Formula  Symmetry  System  Theory  Remark  Magnetic moment [μB/atom]  experiment
CuGdO3  Pnma, orthorhombic  (100) facet, slab thickness = 12.5 Å  hybrid DFT (HSE06)  -  1.4  -
NiTaO4  I41md  (110) surface, 9.3 Å film  DFT-PBEsol  -  0.2  -
FeGe4NiY2  Amm2, orthorhombic  (010) facet, slab thickness = 6.1 Å  hybrid DFT (HSE06)  doubtful  0.4  -
iron monoboride  Cmcm, orthorhombic  -  DFT (r2SCAN)  -  1.0  FeB (Pnma): saturation moment per atom 0.56 μB (extrapolated to 0 K)
LaPt  -  (110)-oriented slab, ≈13 Å thick, La → Gd substitution at the outermost La sites  DFT (r2SCAN)  -  1.2  -
Mn2Zn5  C2/c  (110) surface, 8.6 Å film  hybrid DFT (HSE06)  not the ground state  1.2  -
B1 americium monophosphide  -  (001) facet, slab thickness = 11.2 Å  DFT (LDA)  -  3.0  -
Cr8Co  I4/mmm  -  DFT (r2SCAN)  -  0.4  -
EuGeLi2S4  I-42m, tetragonal  (100) facet, slab thickness = 13.0 Å  HISS  -  0.9  -
CrCs2F6  Fm-3m, cubic  (110) facet, slab thickness = 12.6 Å  DFT (r2SCAN)  -  0.2  -
Ga2O7V2  C2/m, monoclinic  (010) facet, slab thickness = 8.5 Å  DFT-PBEsol  -  0.2  -
β-thulium pyrosilicate  -  (110) facet, slab thickness = 5.3 Å  DFT (r2SCAN)  not the ground state  0.4  -
CoNi3Pt  R3m, rhombohedral  (11-20) facet, slab thickness = 5.1 Å  HSEsol  -  1.1  -
Ba3Fe2O9Zn  P-3m1, trigonal  -  DFT (r2SCAN)  -  0.4  -
F2NiPd  R-3m, rhombohedral  -  BLYP  -  0.4  -
CuFeO3  R-3, rhombohedral  (0001) facet, slab thickness = 13.6 Å  LDA+U  not the ground state  0.6  -
VSnO4  Cmmm  -  DFT (r2SCAN)  -  0.2  -
CoFe3Pt4  P4/mmm, tetragonal  (110) facet, slab thickness = 7.6 Å  DFT (r2SCAN)  -  1.7  -
FePt3  P63/mmc, hexagonal  (10-10) facet, slab thickness = 9.5 Å  DFT-PBEsol  -  1.0  -
Ir2Co  C2/m  (100) surface, 9.3 Å film  DFT (r2SCAN)  -  1.0  -
CoAlGe  P4/nmm  -  rVV10+SOC  -  0.2  -
NbMoAl6  C2/m  (010) surface, 3.9 Å film  DFT-PBEsol  -  0.0  -
FeMn2Ni2Pd  P4mm, tetragonal  (110) facet, slab thickness = 7.7 Å  BEEF-vdW  -  2.1  -
Ga2Mn2Se5  P-3m1, trigonal  2D sheet, 1 ML  rVV10  not the ground state  1.0  -
CeY3Ag8In4  Pm-3m  -  DFT-PBEsol  -  0.0  -
CrFeSi  F-43m, cubic  (110) facet, slab thickness = 5.6 Å  DFT-PBEsol  doubtful  0.5  -
LaO6ScTi2  R3, rhombohedral  -  DFT (r2SCAN)  -  0.2  -
Cs4IrO4  C2/m, monoclinic  -  hybrid DFT (HSE06)  doubtful: the run may have ended in a false, metastable or unconverged electronic or spin state  0.1  -
CaIrO4  P21/c, monoclinic  -  hybrid DFT (HSE06)  -  0.2  -
CoCu2Pt  P4mm, tetragonal  (110) facet, slab thickness = 3.8 Å  DFT-PBEsol  -  0.6  -
TiTa2Se4  C2/m  (010) surface, 8.5 Å film  DFT (r2SCAN)  -  0.2  -
Co3Ga  I4/mmm  (100) surface, 5.4 Å film  hybrid DFT (HSE06)  -  1.3  -